Computed values

Compound & Symmetry & Theory & Remark & E$_{mix}$ (ref. PbSn$_{2}$HgSe$_{4}$ and PbSn$_{2}$ZnSe$_{4}$, both P2/m) [meV atom⁻¹] \\
\hline
ordered PbSn$_{2}$Zn$_{0.5}$Hg$_{0.5}$Se$_{4}$ & C2/m & PET-OMat-S (machine-learned potential) & doubtful: the cell and its end members may not have kept one structure & 2.286 \\